DFT results

crystal & symmetry & method & result \\
\hline
CsRuPt$_3$P$_2$ & P4/nmm & r2SCAN meta-GGA & heat of formation -0.55 eV/atom \\
SrIrSn2 & Cmcm & r2SCAN meta-GGA & electron-phonon resistivity at room temperature along the direction of highest conductivity 18.49 uOhm cm; electrical resistivity anisotropy ratio (max/min) 2.48; Ziman resistivity ρ$_e$-ph at T = 77 K (r²SCAN) 4.98 uOhm cm; r2SCAN relative temperature coefficient of the electron-phonon resistivity, d(ln ρ)/dT, at room temperature 0.347 % per K; Drude relaxation time at room temperature (r2SCAN) 11.6 fs; intraband plasma energy at the r2SCAN level 4.11 eV \\